Computed values

CsPaCl$_{5}$ (space group C2/c, #15) by r²SCAN+rVV10 -> energy above hull 69 meV/atom, cohesive energy 4.34 eV/atom, density 3.95 g/cm³, formation energy with spin-orbit coupling -2.313 eV/atom